Computed values

* HfTi2N4 (space group Cmcm), dilute Nb solute: r²SCAN dissolution energy of niobium -3.55 eV, Nb solution enthalpy at saturation -0.66 eV, misfit volume of Nb 2.7 Å^3
* monoclinic GaV8C4 (space group C2/m, #12), isolated Nb impurity: r²SCAN dissolution energy of niobium -0.17 eV, Nb solution enthalpy at saturation 0.19 eV, misfit volume of Nb 4.5 Å^3
* Hf3InN (space group Cmcm), dilute Nb solute: r²SCAN dissolution energy of niobium 0.27 eV, Nb solution enthalpy at saturation 0.27 eV, misfit volume of Nb -2.8 Å^3
* rhombohedral Ti5Ga2N3 (space group R-3m, #166), isolated Nb impurity: r²SCAN dissolution energy of niobium -0.25 eV, Nb solution enthalpy at saturation 0.47 eV, misfit volume of Nb 0.9 Å^3
* Fe3Co (space group P4/mmm), dilute Nb solute: r²SCAN dissolution energy of niobium 0.60 eV, Nb solution enthalpy at saturation 0.65 eV, misfit volume of Nb 6.5 Å^3
* Hf3C2N (space group P-3m1), dilute Nb solute: r²SCAN dissolution energy of niobium -1.36 eV, Nb solution enthalpy at saturation -0.07 eV, misfit volume of Nb -2.5 Å^3
* tetragonal NiCoSi4 (space group P4/mmm, #123), isolated Nb impurity: r²SCAN dissolution energy of niobium 0.53 eV, Nb solution enthalpy at saturation 1.82 eV, misfit volume of Nb 9.5 Å^3
* AlB2-type zirconium diboride, isolated Nb impurity: r²SCAN dissolution energy of niobium -2.30 eV, Nb solution enthalpy at saturation -0.01 eV, misfit volume of Nb -3.5 Å^3